Au5Sn in R32, rhombohedral
functional: DFT (PBEsol)
E_form: -0.07 eV/atom
experimental value: formation enthalpy -34.8 kJ/mol (ζ′, hcp)

YGaI in P-3m1, trigonal
functional: vdW-DF2
E_form: -1.15 eV/atom

ScCu4As2 in P42/mnm, tetragonal
functional: MACE-MPA-0 (machine-learned potential)
E_form: -0.35 eV/atom

Ti3TaC2N2 in R-3m, rhombohedral
functional: BLYP
remark: doubtful: it includes the strain energy of another functional's geometry
E_form: -1.40 eV/atom

IrGa2O6 in Pnnm, orthorhombic
functional: MS0
remark: doubtful: it includes the strain energy of another functional's geometry
E_form: -1.28 eV/atom

KPtF3 in Pm-3m, cubic
functional: r2SCAN meta-GGA
E_form: -1.75 eV/atom

AlTiPt6 in P4/mmm, tetragonal
functional: DFT (PBEsol)
E_form: -0.81 eV/atom

C7Br5N in Pc, monoclinic
functional: r2SCAN+rVV10
E_form: 0.23 eV/atom

AuSn2Sb3 in Cc, monoclinic
functional: r2SCAN meta-GGA
E_form: -0.01 eV/atom

Rb3TaSeTe3 in Cm, monoclinic, Cm order with 47% unlike pairs
functional: r2SCAN meta-GGA
E_form: -1.07 eV/atom

ZrTiTa2V4Ge4 in Pmm2, orthorhombic
functional: r2SCAN meta-GGA
E_form: -0.57 eV/atom

YLuTa2N4O2 in Fmm2, orthorhombic
functional: MACE-MPA-0+D3(BJ) (machine-learned potential)
E_form: -2.01 eV/atom

Fe3Ni2 in P-3m1
functional: mBEEF
remark: doubtful: it includes the strain energy of another functional's geometry
E_form: 0.18 eV/atom

rock salt SrO
functional: RPA@r2SCAN
E_form: -3.03 eV/atom
experimental value: formation enthalpy -592 kJ/mol (298 K)

YTiPd6 in Pmm2
functional: SevenNet-l3i5 (machine-learned potential)
E_form: -0.69 eV/atom

Ta2Ir5RuSi4 in I4/mmm
functional: r2SCAN+SOC
E_form: -0.60 eV/atom